DFT results

Task: estimate the r2SCAN with HSE06 band edges result for Cu_Ti in tetragonal perovskite TiBaO3 (in the growth that favours it most) (remark: further charges may be stable; By its imaginary polar vibration the perfect crystal would distort at 0 K, and these numbers are for the undistorted form).
Answer: defect formation energy E^f for a mid-gap Fermi level 0.19 eV

Task: estimate the r2SCAN with HSE06 band edges result for Ru vacancy in Ru2HfSi in Fm-3m (in the growth that favours it most) (remark: further charges may be stable).
Answer: defect formation energy E^f for a mid-gap Fermi level 0.08 eV